* Ta$_5$N$_6$ (space group P6$_3$/mcm): DFT-r2SCAN (remark: metallic, and in good metals electrons carry most of the heat) electronic contribution to the thermal conductivity at 300 K (Wiedemann–Franz law) 5.3 W/m-K, Pugh's ratio B/G 1.73, longitudinal sound velocity 6.36 km s⁻¹, transverse speed of sound 3.63 km s⁻¹, Debye sound velocity v$_D$ 4.03 km s⁻¹, T$_D$ 540 K, minimum lattice thermal conductivity 1.5 W/m-K
* CaPtGa$_6$ (space group P4/mmm): DFT-r2SCAN (remark: metallic, and in good metals electrons carry most of the heat) electronic contribution to the thermal conductivity at 300 K (Wiedemann–Franz law) 39 W/m-K, Pugh's ratio B/G 2.96, longitudinal sound velocity 4.03 km s⁻¹, transverse speed of sound 1.94 km s⁻¹, Debye sound velocity v$_D$ 2.18 km s⁻¹, T$_D$ 245 K, minimum lattice thermal conductivity 0.62 W/m-K
* ZrTiPdIn (space group P4mm): DFT-r2SCAN (remark: metallic, and in good metals electrons carry most of the heat) κ$_e$ at 300 K (Wiedemann–Franz, PBEsol) 20 W/m-K, Pugh's ratio B/G 3.08, longitudinal sound velocity 4.55 km s⁻¹, transverse speed of sound 2.16 km s⁻¹, Debye sound velocity v$_D$ 2.43 km s⁻¹, T$_D$ 273 K, minimum lattice thermal conductivity 0.70 W/m-K
* η-MgZn$_2$ (space group P6$_3$/mmc): DFT-r2SCAN (remark: metallic, and in good metals electrons carry most of the heat) electronic contribution to the thermal conductivity at 300 K (Wiedemann–Franz law) 60 W/m-K, Pugh's ratio B/G 1.78, longitudinal sound velocity 4.96 km s⁻¹, transverse speed of sound 2.81 km s⁻¹, Debye sound velocity v$_D$ 3.13 km s⁻¹, T$_D$ 369 K, minimum lattice thermal conductivity 0.93 W/m-K
* Sr$_4$PtAu (space group P4/mmm): DFT-r2SCAN (remark: metallic, and in good metals electrons carry most of the heat) electronic contribution to the thermal conductivity at 300 K (Wiedemann–Franz law) 17 W/m-K, Pugh's ratio B/G 3.65, longitudinal sound velocity 2.68 km s⁻¹, transverse speed of sound 1.20 km s⁻¹, Debye sound velocity v$_D$ 1.36 km s⁻¹, T$_D$ 123 K, minimum lattice thermal conductivity 0.26 W/m-K
* LaMgIrGe$_2$ (space group I-4m2): DFT-r2SCAN (remark: metallic, and in good metals electrons carry most of the heat) electronic contribution to the thermal conductivity at 300 K (Wiedemann–Franz law) 22 W/m-K, Pugh's ratio B/G 1.79, longitudinal sound velocity 4.71 km s⁻¹, transverse speed of sound 2.66 km s⁻¹, Debye sound velocity v$_D$ 2.96 km s⁻¹, T$_D$ 327 K, minimum lattice thermal conductivity 0.77 W/m-K
* CsCl-type RhBe: DFT-r2SCAN (remark: metallic, and in good metals electrons carry most of the heat) electronic contribution to the thermal conductivity at 300 K (Wiedemann–Franz law) 120 W/m-K, Pugh's ratio B/G 2.00, longitudinal sound velocity 6.54 km s⁻¹, transverse speed of sound 3.58 km s⁻¹, Debye sound velocity v$_D$ 3.99 km s⁻¹, T$_D$ 542 K, minimum lattice thermal conductivity 1.6 W/m-K
* Heusler Cu$_2$TiIn (space group Fm-3m): DFT-r2SCAN (remark: metallic, and in good metals electrons carry most of the heat) electronic contribution to the thermal conductivity at 300 K (Wiedemann–Franz law) 40 W/m-K, Pugh's ratio B/G 2.55, longitudinal sound velocity 5.04 km s⁻¹, transverse speed of sound 2.56 km s⁻¹, Debye sound velocity v$_D$ 2.87 km s⁻¹, T$_D$ 347 K, minimum lattice thermal conductivity 0.93 W/m-K